Calculated properties

[CCSD(T)//ωB97X-D3(BJ)] gas-phase insertion pathway from RhCl(CO)2 + GeH2 to Rh(GeH2Cl)(CO)2 (remark: the same calculation in ωB97M-V missed its lab check on transition metals' reaction enthalpies; the bond is only partly broken in the product): ΔH_r(T = 298 K) = -253.3 kJ/mol
[r²SCAN-D4//ωB97X-D3(BJ)] reaction of Ni(CH2CHCH2)2 with CH3SH to form Ni(CH2CHCH2)(CH3S) and CH3CHCH2 in the gas phase (remark: the same calculation in ωB97M-V missed its lab check on transition metals' reaction enthalpies): ΔH_r(T = 298 K) = 16.3 kJ/mol
[CCSD(T)//ωB97X-D3(BJ)] reaction of Ti(CH3)Cl3 with Si2Cl6 to form Ti(SiCl3)Cl3 and SiCl3CH3 in the gas phase (remark: not checked against measurements): ΔH_r(T = 298 K) = -22.9 kJ/mol
[PBE0-D3(BJ)//ωB97X-D3(BJ)] bimolecular gas-phase exchange RuHCl3 + SiH4 → RuH2Cl2 + SiH3Cl (remark: not checked against measurements; a ground state's spin is unsure): ΔH_r(T = 298 K) = -84.9 kJ/mol
[ωB97M-V//ωB97X-D3(BJ)] bimolecular gas-phase exchange RuOF4 + SiH2I2 → RuOF3I + SiH2FI (remark: not checked against measurements): ΔH_r(T = 298 K) = -129.9 kJ/mol, reaction Gibbs energy Δ_rG at 100 °C and 1 bar = -136.5 kJ/mol, reaction Gibbs energy Δ_rG at 200 °C and 1 bar = -138.4 kJ/mol, reaction Gibbs energy Δ_rG at 300 °C and 1 bar = -140.3 kJ/mol, reaction Gibbs energy Δ_rG at 400 °C and 1 bar = -142.2 kJ/mol
[r²SCAN-D4//ωB97X-D3(BJ)] gas-phase ligand exchange MoHCp(CO)3 + AlCl3 → MoHCl(CO)3 + AlCpCl2 (remark: not checked against measurements): ΔH_r(T = 298 K) = 171.0 kJ/mol
[CCSD(T)//ωB97X-D3(BJ)] reaction of Ta(CH3)3Cl2 with CH3OH to form Ta(CH3O)(CH3)2Cl2 and CH4 in the gas phase (remark: the same calculation in ωB97M-V missed its lab check on transition metals' reaction enthalpies): ΔH_r(T = 298 K) = -181.2 kJ/mol
[PW6B95-D3(BJ)//ωB97X-D3(BJ)] the gas-phase silylation SiBr4 + Si2Cl6 → SiBr3SiCl3 + SiBrCl3 (remark: not checked against measurements): ΔH_r(T = 298 K) = -7.9 kJ/mol
[ωB97M-V//ωB97X-D3(BJ)] gas-phase abstraction MoCp2Cl2 + CH3 → MoCp2Cl + CH3Cl (remark: this method missed its lab check on transition metals' reaction enthalpies): ΔH_r(T = 298 K) = -74.0 kJ/mol, reaction Gibbs energy Δ_rG at 100 °C and 1 bar = -75.6 kJ/mol, reaction Gibbs energy Δ_rG at 200 °C and 1 bar = -75.5 kJ/mol, reaction Gibbs energy Δ_rG at 300 °C and 1 bar = -75.1 kJ/mol, reaction Gibbs energy Δ_rG at 400 °C and 1 bar = -74.6 kJ/mol
[PW6B95-D3(BJ)//ωB97X-D3(BJ)] bimolecular gas-phase exchange SiH2(CH3)2 + BH3 → SiH3CH3 + BH2CH3 (remark: not checked against measurements): ΔH_r(T = 298 K) = -15.2 kJ/mol
[PW6B95-D3(BJ)//ωB97X-D3(BJ)] bimolecular gas-phase exchange RuF5 + TiCl4 → RuClF4 + TiCl3F (remark: not checked against measurements): ΔH_r(T = 298 K) = -87.6 kJ/mol
[ωB97M-V//ωB97X-D3(BJ)] reaction of BBr3 with H2O2 to form BBr2OOH and HBr in the gas phase: ΔH_r(T = 298 K) = -62.8 kJ/mol, reaction Gibbs energy Δ_rG at 100 °C and 1 bar = -60.4 kJ/mol, reaction Gibbs energy Δ_rG at 200 °C and 1 bar = -60.0 kJ/mol, reaction Gibbs energy Δ_rG at 300 °C and 1 bar = -59.7 kJ/mol, reaction Gibbs energy Δ_rG at 400 °C and 1 bar = -59.4 kJ/mol
[PW6B95-D3(BJ)//ωB97X-D3(BJ)] oxidative addition reaction Co(CO)3 + CH4 → CoH(CH3)(CO)3 in the gas phase (remark: the same calculation in ωB97M-V missed its lab check on transition metals' reaction enthalpies; a species has a lower, rearranged form): ΔH_r(T = 298 K) = 90.1 kJ/mol
[ωB97M-V//ωB97X-D3(BJ)] oxidative addition reaction Ru(CO)4 + H2S → RuH(SH)(CO)4 in the gas phase (remark: this method missed its lab check on transition metals' reaction enthalpies): ΔH_r(T = 298 K) = -129.6 kJ/mol, reaction Gibbs energy Δ_rG at 100 °C and 1 bar = -71.2 kJ/mol, reaction Gibbs energy Δ_rG at 200 °C and 1 bar = -55.5 kJ/mol, reaction Gibbs energy Δ_rG at 300 °C and 1 bar = -40.1 kJ/mol, reaction Gibbs energy Δ_rG at 400 °C and 1 bar = -24.9 kJ/mol
[r²SCAN-D4//ωB97X-D3(BJ)] gas-phase reaction Si(CH3)2(N(CH3)2)2 + Si(OH)3(Si(OH)3) → Si(CH3)2(N(CH3)2)(Si(OH)3) + Si(OH)3(N(CH3)2), second reactant: a molecular model of an oxygen vacancy, which is an Si-Si bond; surface modeled: silica (remark: not checked against measurements): ΔH_r(T = 298 K) = -7.0 kJ/mol
[PW6B95-D3(BJ)//ωB97X-D3(BJ)] the gas-phase protolysis SiCl3OCH3 + CH3OH → SiCl2(OCH3)2 + HCl: ΔH_r(T = 298 K) = -25.3 kJ/mol
[ωB97M-V//ωB97X-D3(BJ)] reaction of WOCl4 with PH3 to form WO(PH2)Cl3 and HCl in the gas phase (remark: this method missed its lab check on transition metals' reaction enthalpies): ΔH_r(T = 298 K) = 53.4 kJ/mol, reaction Gibbs energy Δ_rG at 100 °C and 1 bar = 52.8 kJ/mol, reaction Gibbs energy Δ_rG at 200 °C and 1 bar = 52.5 kJ/mol, reaction Gibbs energy Δ_rG at 300 °C and 1 bar = 52.0 kJ/mol, reaction Gibbs energy Δ_rG at 400 °C and 1 bar = 51.3 kJ/mol
[PW6B95-D3(BJ)//ωB97X-D3(BJ)] bimolecular gas-phase exchange MoO2I2 + Al(C2H5)3 → MoO2(C2H5)I + Al(C2H5)2I (remark: not checked against measurements): ΔH_r(T = 298 K) = -48.9 kJ/mol
[PBE0-D3(BJ)//ωB97X-D3(BJ)] the gas-phase oxidative addition Rh(acac)(CO) + GeH4 → RhH(GeH3)(acac)(CO), acac: acetylacetonate (remark: the same calculation in ωB97M-V missed its lab check on transition metals' reaction enthalpies): ΔH_r(T = 298 K) = -160.6 kJ/mol
[CCSD(T)//ωB97X-D3(BJ)] protolytic cleavage of a ligand from HfCl4 by (CH3)2NNH2 yielding Hf(CH3N(CH3)NH)Cl3 and HCl in the gas phase (remark: the same calculation in ωB97M-V missed its lab check on transition metals' reaction enthalpies): ΔH_r(T = 298 K) = 0.1 kJ/mol
[r²SCAN-D4//ωB97X-D3(BJ)] RuCl2(CO)3 + SiH3N(CH3)2 → Ru(N(CH3)2)Cl(CO)3 + SiH3Cl (ligand exchange, gas phase) (remark: not checked against measurements): ΔH_r(T = 298 K) = -14.9 kJ/mol
[CCSD(T)//ωB97X-D3(BJ)] reaction of RuOF4 with HBr to form RuOBrF3 and HF in the gas phase (remark: the same calculation in ωB97M-V missed its lab check on transition metals' reaction enthalpies): ΔH_r(T = 298 K) = -67.2 kJ/mol
[ωB97M-V//ωB97X-D3(BJ)] gas-phase abstraction Ir(Me-amd)(CO)2 + H → Ir(CH3NC(CH2)NCH3)(CO)2 + H2, Me-amd: N,N'-dimethylacetamidinate (remark: this method missed its lab check on transition metals' reaction enthalpies): ΔH_r(T = 298 K) = -28.3 kJ/mol, reaction Gibbs energy Δ_rG at 100 °C and 1 bar = -33.8 kJ/mol, reaction Gibbs energy Δ_rG at 200 °C and 1 bar = -35.9 kJ/mol, reaction Gibbs energy Δ_rG at 300 °C and 1 bar = -38.3 kJ/mol, reaction Gibbs energy Δ_rG at 400 °C and 1 bar = -40.8 kJ/mol
[ωB97M-V//ωB97X-D3(BJ)] reaction of In(CH3)(NH2)2 with NH3 to form In(NH2)3 and CH4 in the gas phase: ΔH_r(T = 298 K) = -21.0 kJ/mol, reaction Gibbs energy Δ_rG at 100 °C and 1 bar = -11.5 kJ/mol, reaction Gibbs energy Δ_rG at 200 °C and 1 bar = -9.4 kJ/mol, reaction Gibbs energy Δ_rG at 300 °C and 1 bar = -7.5 kJ/mol, reaction Gibbs energy Δ_rG at 400 °C and 1 bar = -5.6 kJ/mol